Calculated properties

Within optB88-vdW, GaRh3 (I4/mmm) is found to have a V/N of 14.1 Å^3/atom.